Simulation summary

DFT-LDA gives Al2Cd2S2Se3 (space group P-3m1, No. 164) (on the lattice of Mg2Al2S2Se3) a minimum optical phonon frequency ω_min at the Γ point (imaginary modes negative) of 38.29 cm^-1. r2SCAN+D3(BJ) gives CCl2F2 (space group Fdd2) (at 1.5 GPa) a minimum optical phonon frequency ω_min at the Γ point (imaginary modes negative) of 26.35 cm^-1.